{"compound": "Pt on a c-BN (110) substrate", "method": "DFT (r2SCAN)", "γ_int [J/m^2]": 3.68}
{"compound": "LaPb3 on an AlN (10-10) substrate", "method": "DFT (r2SCAN)", "γ_int [J/m^2]": 1.33}
{"compound": "Zr on a Ga2AsP (110) substrate", "method": "DFT (r2SCAN)", "γ_int [J/m^2]": -2.10}
{"compound": "TiH2 on a 3C-SiC (110) substrate", "method": "DFT (r2SCAN)", "γ_int [J/m^2]": 1.78}
{"compound": "V3Rh on ZnO(0001)", "method": "DFT (r2SCAN)", "γ_int [J/m^2]": -0.85}
{"compound": "ScPt on a ZnSe (110) substrate", "method": "DFT (r2SCAN)", "γ_int [J/m^2]": -0.22}
{"compound": "CrP2 on an AlGaN2 (10-10) substrate", "method": "DFT (r2SCAN)", "γ_int [J/m^2]": 2.27}
{"compound": "Pt2Si on a ZnO (10-10) substrate", "method": "DFT (r2SCAN)", "γ_int [J/m^2]": 0.98}
{"compound": "SrGe on a ZnO (10-10) substrate", "method": "DFT (r2SCAN)", "γ_int [J/m^2]": -1.59}
{"compound": "TiGa3 on an O-terminated diamond (100) substrate", "method": "DFT (r2SCAN)", "γ_int [J/m^2]": -4.94}
{"compound": "YAs on Ge(111)", "method": "DFT (r2SCAN)", "γ_int [J/m^2]": 0.23}
{"compound": "Ti3Rh5 on a Ga2AsSb (001) substrate", "method": "DFT (r2SCAN)", "γ_int [J/m^2]": 0.64}
{"compound": "La5Si3 on a Si (111) substrate, with Mg segregation", "method": "DFT (r2SCAN)", "γ_int [J/m^2]": 0.03}
{"compound": "YGe on a F-terminated diamond (111) substrate", "method": "DFT (r2SCAN)", "γ_int [J/m^2]": -5.91}
{"compound": "Pd3Sn on an In2AsP (001) substrate", "method": "DFT (r2SCAN)", "γ_int [J/m^2]": 0.40}
{"compound": "HfNi2Si2 on a diamond (110) substrate", "method": "DFT (r2SCAN)", "γ_int [J/m^2]": 4.17}